Simulation summary

Pb2ClI3 (#156), neutral I vacancy (V_I) (site 4 of 6), 36 atoms per supercell / PBE+D3(BJ) (remark: doubtful: the moment doesn't fit the electron count, so bands are partly filled on this k-mesh) / total spin magnetic moment of the cell: 0.556 Bohr magnetons / highest spin magnetic moment among all atomic sites: 0.057 Bohr magnetons